Simulation summary

Crystal  Space group  System  Theory  Remark  Result
CuIn2Ni2  P-3m1  -  SevenNet-0 (machine-learned potential)  -  lowest optical phonon at the zone centre (negative if imaginary) 87.33 cm⁻¹
famatinite Cu3SbS4  I-42m  -  r2SCAN+SOC  -  density of states within about 0.4 eV of the Fermi level 0.242 states/eV per atom
AgMgPtZr  F-43m  Hf atom occupying a Zr lattice site (Hf_Zr), 1 in 8  r2SCAN  -  lattice constant a 6.596 Å; mean distance from the doped site to its 8 nearest neighbours 2.829 Å; change in volume per atom -0.227 %
OTeU  P4/nmm  N atom occupying an O lattice site (N_O), 1 in 8  r2SCAN  doubtful: it includes the strain energy of another functional's geometry  substitution energy 2.01 eV
La6Pd12PtZn4  Im-3m  far pair  HSE06  -  density of states within about 0.4 eV of the Fermi level 0.326 states/eV per atom
Co4Ir3Pt(110) surface  P4mm  3.7 Å film  PBEsol  doubtful  density of states within about 0.2 eV of the Fermi level 1.598 states/eV per atom
Au4Mg3Y2(10-10) surface  P-3m1  12.3 Å film  r2SCAN  doubtful: the cell's symmetry or starting geometry may have kept it from a lower structure  surface energy 1.15 J/m²
LaNi4Sn2Y  P-6m2  -  PET-OMat-S (machine-learned potential)  -  elastic constant C44 40.29 GPa; Poisson's ratio (Hill average) 0.307; longitudinal speed of sound in a polycrystal 4.280 km/s; transverse speed of sound in a polycrystal 2.260 km/s; elastic Debye temperature 283.1 K
BaP2Pt2Y(11-20) surface  P-3m1  4.1 Å film  r2SCAN  -  mean distance to the nearest neighbour 2.554 Å; distance between the film's outermost nuclei 3.177 Å; shortest distance between two atoms 2.320 Å
AsNp4P3  Im-3m  -  OFR2  -  density of states within about 0.4 eV of the Fermi level 1.657 states/eV per atom; spin polarisation near the Fermi level 84.58 %; largest spin moment on one atom 3.766 μB
Al2Co2Cu2HfTi  P-4m2  neutral Al on the Cu site (Al_Cu), 32-atom cell, from the pure elements  r2SCAN+SOC  -  defect formation energy -0.15 eV
Ge3Hf5N  P6_3/mcm  -  optB88-vdW  -  density of states within about 0.4 eV of the Fermi level 0.396 states/eV per atom
Br2Cl4Cs2Te(100) surface  I4/mmm  7.5 Å film  v2-sregTM  -  ionization potential 6.42 eV
Cd3S4SeZn2  Cm  -  PBEsol  -  lattice constant a 6.939 Å; lattice constant b 4.012 Å; lattice constant c 16.76 Å; density 4.850 g/cm³; mean distance to the nearest neighbour 2.414 Å; mean distance from S to its 4 nearest neighbours 2.443 Å
Ge8S5SeSn2Te4  Amm2  -  PBEsol  -  volume 23.7 Å³ per atom
AgAuCu2  P4/mmm  neutral missing Cu atom (v_Cu), 32-atom cell, from the pure elements  vdW-DF-cx  doubtful: it includes the strain energy of another functional's geometry  defect formation energy 0.87 eV